| crystal | symmetry | case | method | remark | solution energy (without zero-point energy) [eV] | solution energy (with zero-point energy from r2SCAN) [eV] |
|---|---|---|---|---|---|---|
| AlTi$_2$C | No. 194 | bound O–vacancy pair, with the vacancy on the Al site,, O coordination: 3 Ti, incl. E$_f$(V_Al) vs. elemental Al, O source: H$_2$O, H$_2$ released | PBEsol on rescaled r2SCAN geometries | not checked against measurements | 1.26 | 1.04 |